Calculated properties

HSE06-D3(BJ)//r2SCAN+rVV10 with a CCSD(T) cluster correction gives the etch step (*Si)3Si• + SF6(g) → (*Si)3SiF + SF5(g) (the dangling bond taking F from SF6) on Si(111) covered by 1 ML F (one per top Si atom) (surface unit cell of 1.15 nm²) (remark: this method missed its lab check on barriers; semilocal DFT tends to lower or remove radicals' barriers) an activation barrier (from the adsorbed state) of 0.97 eV, a transition-state energy (relative to the separated reactants) of 0.80 eV, a reverse barrier (from the adsorbed products) of 2.09 eV and an overall barrier (largest rise from any state to a later one, desorption included) of 0.97 eV.
HSE06-D3(BJ)//r2SCAN+rVV10 predicts that the etch step (*O)3SiF + CF2(g) → (*O)2SiF-CF2-*O (CF2 inserting into the Si-O back bond) on amorphous SiO2 with 4.1 OH per nm² (at a site with one Si that starts bonded to F at 1.56, O at 1.61, O at 1.62 and O at 1.63 Å, whose 1.61 Å bond breaks, 1.45 nm² cell) (remark: r2SCAN+rVV10 missed its lab check on barriers; one patch of a glass that a learned potential made; one site of one small amorphous model; the surface is metastable, as it has a lower form) has an activation barrier (from the adsorbed state) of 0.58 eV, a transition-state energy (relative to the separated reactants) of 0.21 eV and a reverse barrier of 0.90 eV.